First-principles data

HfCr3Al2C2 (P3m1)
functional: SCAN
DOS within ~0.2 eV of EF: 0.572 states/eV per atom

TaSnPtS6 (P3m1)
functional: TASK
DOS within ~0.2 eV of EF: 0.210 states/eV per atom

Pd2AgGe (P4/mmm), on the lattice of Pd2AgSn
functional: DFT (r2SCAN)
remark: doubtful: it relaxed to a cell whose proportions differ from the given one's by over 8%
DOS within ~0.2 eV of EF: 0.600 states/eV per atom
avg. Fermi velocity vF: 4.324 10⁵ m/s

AgSn4 (Ccce)
functional: DFT (r2SCAN)
remark: doubtful
DOS within ~0.2 eV of EF: 0.448 states/eV per atom

HfCuPb (P63/mmc), at the lattice parameters of HfCuSn
functional: r²SCAN-L
DOS within ~0.2 eV of EF: 0.339 states/eV per atom

YScTi2V2Ir4 (C222), (001)-plane biaxial strain: -4.5%
functional: DFT (r2SCAN)
DOS within ~0.2 eV of EF: 0.573 states/eV per atom
strain energy Es: 59.40 meV per atom
avg. in-plane stress (+ = tension): -11.68 GPa

Ba2Rh2Zn (Immm)
functional: mBEEF
DOS within ~0.2 eV of EF: 0.372 states/eV per atom

SrCo4P3 (P4/mmm)
functional: DFT (r2SCAN)
DOS within ~0.2 eV of EF: 0.409 states/eV per atom

CaY2GaO (P4/mmm)
functional: hybrid DFT (HSE06)
DOS within ~0.2 eV of EF: 0.318 states/eV per atom

MnCo4Al5 (P4/mmm), at the lattice parameters of MnCo4Ga5
functional: DFT (r2SCAN)
DOS within ~0.2 eV of EF: 0.305 states/eV per atom
spin polarisation of the electronic states near the Fermi level: 15.40 %
largest on-site spin moment: 2.681 μB

In5PSb4 (Cmmm)
functional: hybrid DFT (HSE06)
DOS within ~0.2 eV of EF: 0.379 states/eV per atom

Sc4RuCu2Zn (R-3m)
functional: WC
DOS within ~0.2 eV of EF: 0.703 states/eV per atom

1T-HfTe2 (P-3m1), +3.6% shear strain between [11-20] and [0001]
functional: rev-vdW-DF2
DOS within ~0.2 eV of EF: 0.292 states/eV per atom
avg. Fermi velocity vF: 4.589 10⁵ m/s
strain energy Es: 2.018 meV per atom
shear stress τ: 0.608 GPa

TaWIr3Co3 (Amm2), external pressure of 5 GPa
functional: DFT (PBEsol)
DOS within ~0.2 eV of EF: 0.674 states/eV per atom
spin polarisation of the electronic states near the Fermi level: 1.34 %
largest on-site spin moment: 0.059 μB

RuCo4Ni3 (Pmmm)
functional: DFT (PBEsol)
DOS within ~0.2 eV of EF: 1.501 states/eV per atom
spin polarisation of the electronic states near the Fermi level: -23.10 %
largest on-site spin moment: 1.616 μB

A15 tantalum metal
functional: HSE12s
DOS within ~0.2 eV of EF: 0.438 states/eV per atom

Ca2Cd3Cu2 (C2/m)
functional: DFT (PBEsol)
DOS within ~0.2 eV of EF: 0.454 states/eV per atom

Ag2AuSn (P4/mmm), at the lattice parameters of Cu2AuSn
functional: DFT (PBEsol)
DOS within ~0.2 eV of EF: 0.267 states/eV per atom
avg. Fermi velocity vF: 11.58 10⁵ m/s

Rh7Cd (Fm-3m), on the lattice of Rh7In
functional: v2-sregTM
DOS within ~0.2 eV of EF: 1.199 states/eV per atom

TaV7 (I4/mmm), +3% [001]/[100] shear strain
functional: r²SCAN+SOC
DOS within ~0.2 eV of EF: 1.665 states/eV per atom

Mg6MnAs2 (P-62m), -1.5% [0001] uniaxial strain
functional: PBEsol+SOC
DOS within ~0.2 eV of EF: 0.616 states/eV per atom
largest on-site spin moment: 3.395 μB
largest absolute orbital contribution to an atom's magnetic moment: 0.031 μB

TiAsTe4 (P2/m)
functional: BEEF-vdW
remark: doubtful: the k-mesh, or the interpolation on it, may be too coarse
DOS within ~0.2 eV of EF: 0.559 states/eV per atom

Ru2O3 (ruthenium sesquioxide) (C2/m)
functional: DFT (r2SCAN)
DOS within ~0.2 eV of EF: 0.407 states/eV per atom

NbMoPt6 (P4/mmm)
functional: r²SCAN+SOC
DOS within ~0.2 eV of EF: 0.707 states/eV per atom
largest on-site spin moment: 1.911 μB
largest absolute orbital contribution to an atom's magnetic moment: 0.051 μB